CdGaSbS (No. 160)
functional: r2SCAN+rVV10
volume: 27 Å³ per atom

YPdGa (No. 62)
functional: PBEsol
volume: 19 Å³ per atom

Y₅CdTe₄ (No. 87)
functional: r2SCAN+rVV10
volume: 29 Å³ per atom

La₅O₂NS₄ (No. 12)
functional: HSE06+D3
volume: 21 Å³ per atom